compound, symmetry, case, method, remark, surface energy σ [J/m²]
K2MnH6, "Fm-3m, cubic", "(110) surface plane, 11.4 Å film", DFT-PBEsol, -, 0.2
Rb3AuI2, "I4/mmm, tetragonal", "(100) surface plane, 5.1 Å film", PET-MAD-S 1.6+D3(BJ) (machine-learned potential), -, 0.2
MoPtNi2, "I-4m2, tetragonal", "(100) surface plane, 3.6 Å film", EAM (force field), -, 2.2
Rh2ZnGe, "Fm-3m, cubic", "(110) surface plane, 8.4 Å film", DFT-r2SCAN, -, 1.3
CrIr5, "P-62m, hexagonal", "(10-10) surface plane, 16.2 Å film", DFT-HSE06, doubtful: it includes the strain energy of another functional's geometry, 3.6
Rh4CoNi5, "C2/m, monoclinic", "(100) surface plane, 12.8 Å film", DFT-HSE06, doubtful: it includes the strain energy of another functional's geometry, 1.8
Sc3Co2Si4, "C2/m, monoclinic", "(010) surface plane, 3.9 Å film", DFT-PBEsol, -, 2.0
FeRh2Ge, "I4/mmm, tetragonal", "(100) surface plane, 7.9 Å film", DFT (LDA), doubtful: it includes the strain energy of another functional's geometry, 2.3
TiNi2Cu, "Pmmn, orthorhombic", "(100) surface plane, 4.2 Å film", r²SCAN+rVV10, -, 2.4
AlBAs2, P-4m2, "(100) surface, 9.1 Å film", DFT-PBEsol, -, 0.9
SrNi2F6, P-31m, "(11-20) surface, 5.2 Å film", DFT-r2SCAN, -, 0.7
NpPt, Cmcm, "(010) surface, 5.1 Å film", rMS-RPBEl, doubtful: it includes the strain energy of another functional's geometry, 1.0
orthorhombic platinum silicide, -, "(110) surface plane, 7.6 Å film", HISS, doubtful: it includes the strain energy of another functional's geometry, 1.6
NiCu4, "I4/mmm, tetragonal", "(101) surface plane, 7.4 Å film", DFT-r2SCAN, -, 2.0
Pd2In, "Pnma, orthorhombic", "(001) surface plane, 4.1 Å film", HSE12s, doubtful: it includes the strain energy of another functional's geometry, 1.3
Zr2AlN, R-3m, "(11-20) surface, 9.6 Å film", optB88-vdW, doubtful: it includes the strain energy of another functional's geometry, 2.0